{"compound": "ScAgSe2", "space_group": "P212121", "system": "(001) surface, 13.1 Å film", "method": "hybrid DFT (HSE06)", "theoretical direct band gap [eV]": 1.872}
{"compound": "HfTiAuN", "space_group": "Cmcm, no. 63", "method": "TM", "remark": "doubtful: it includes the strain energy of another functional's geometry", "E_f [eV/atom]": -1.26}